| Crystal | Symmetry | System | Theory | Remark | Result |
|---|---|---|---|---|---|
| Mg<sub>4</sub>Pt<sub>2</sub>Ga<sub>3</sub> (100) surface | C2/m | 13.6 Å film | DFT-LDA | - | vacuum work function 2.9 eV |
| VCr<sub>2</sub>C<sub>2</sub> | Cmc2<sub>1</sub> | - | DFT (PBEsol) | - | formation energy from the elements -0.3 eV/atom |
| In<sub>2</sub>Ga<sub>2</sub>SnO<sub>8</sub> | C2/m | neutral In on the Ga site (In<sub>Ga</sub>), 39-atom cell, from the pure elements | DFT-LDA | doubtful: it includes the strain energy of another functional's geometry | formation energy 0.7 eV |
| BaPd<sub>2</sub>InGe (100) surface | P4/nmm | 6.7 Å film | r²SCAN+D3(BJ)-ATM | - | vacuum work function 3.4 eV |
| PtNiCu<sub>2</sub> | I4/mmm | Co substituting for Ni (Co<sub>Ni</sub>), 1 in 8 | DFT (PBEsol) | doubtful | spin polarisation of the electronic states near the Fermi level -16.27 %; M<sub>tot</sub> per cell 3.453 μ_B |
| ZrNbN | P4/nmm | - | r²SCAN+rVV10 | - | D(E) averaged from about 0.2 eV below to about 0.2 eV above E<sub>F</sub> 0.472 states/eV per atom |
| BaTiH<sub>4</sub> | R-3m | - | r2SCAN meta-GGA | - | formation energy from the elements -0.3 eV/atom |
| TiV3In2 | Amm2 | - | DFT (PBEsol) | - | v<sub>L</sub> (polycrystal) 5.676 km s⁻¹; aggregate shear-wave velocity V<sub>S</sub> 3.202 km s⁻¹; Debye characteristic temperature from elastic data 420.1 K |
| Mo2Si | I4/mcm | Nb substituting for Mo, 1 in 16 | r2SCAN meta-GGA | - | lattice parameter a 5.943 angstrom; c 4.939 angstrom; average distance from the impurity site to the 15 nearest atoms 2.935 angstrom; change in average atomic volume 0.771 % |
| CaZrCu2 | P4/mmm | neutral Cu-on-Zr antisite, 32-atom cell | vdW-DF2 | - | D(E) averaged from about 0.4 eV below to about 0.4 eV above E<sub>F</sub> 0.797 states/eV per atom |
| Ra<sub>2</sub>Sn | Fm-3m | - | PET-MAD-S 1.6 (machine-learned potential) | - | formation energy from the elements -0.6 eV/atom |
| Pb<sub>5</sub>SnSe<sub>6</sub> | P2/m | - | r²SCAN-L | doubtful: it includes the strain energy of another functional's geometry | formation energy from the elements -0.6 eV/atom |
| Rh<sub>5</sub>Co (10-10) surface | P-3m1 | 6.9 Å film | r2SCAN meta-GGA | doubtful | ⟨d<sub>NN</sub>⟩ 2.554 angstrom; separation of the film's two opposite outermost atomic planes 6.001 angstrom; separation of the closest pair of atoms 2.450 angstrom |
| Rh<sub>3</sub>NiGa<sub>2</sub> (11-20) surface | P-3m1 | 6.3 Å film | HSE06 hybrid DFT | doubtful: it includes the strain energy of another functional's geometry | E<sub>surf</sub> 1.8 J m-2 |
| ordered Ta<sub>0.75</sub>Nb<sub>0.25</sub>Mo | Im-3m | - | HSE12+SOC | - | volume per atom 16 Å3/atom |
| Ba<sub>2</sub>Mg<sub>2</sub>AsPH<sub>2</sub> | P31m | - | DFT (PBEsol) | - | formation energy from the elements -0.8 eV/atom |
| Sc<sub>2</sub>TaRh<sub>9</sub> | P4/mmm | neutral Rh vacancy (V<sub>Rh</sub>) (site 4 of 4), 48-atom cell, from the pure elements | SevenNet-l3i5 (machine-learned potential) | - | formation energy 1.8 eV |
| HfNb<sub>6</sub>Mo<sub>2</sub> | - | (001)-cut slab, about 9 Å thick (on the ordered crystal's own axes), with Ta for the outermost Nb | r2SCAN meta-GGA | - | D(E) averaged from about 0.2 eV below to about 0.2 eV above E<sub>F</sub> 0.939 states/eV per atom |
| Co2Os2Ga | Cm | - | DFT (PBEsol) | - | D(E) averaged from about 0.4 eV below to about 0.4 eV above E<sub>F</sub> 1.114 states/eV per atom; excess enthalpy over a mechanical mixture of I4/m Os<sub>4</sub>Ga and I4/m Co<sub>4</sub>Ga -11.14 meV/atom |
| VCr3Ru4 | Im-3m | - | r2SCAN meta-GGA | - | net magnetization 0.9 μB/atom |
| Mg<sub>2</sub>Cd<sub>4</sub>ZnSe<sub>7</sub> | R3m | neutral Mg vacancy (V<sub>Mg</sub>) (site 2 of 2), 42-atom cell, from the pure elements | DFT (PBEsol) | doubtful | formation energy 4.9 eV |
| MgMo<sub>2</sub>Si<sub>2</sub> (100) surface | P4/mbm | 6.6 Å film | DFT (PBEsol) | - | E<sub>surf</sub> 2.6 J m-2 |
| WO2F2 | Cc | sheet, 2 layers | DFT-LDA | - | calculated direct gap E<sub>g</sub>,dir 3.052 eV |
| ScHfRhCo | F-43m | - | r2SCAN meta-GGA | - | net magnetization 0.3 μB/atom |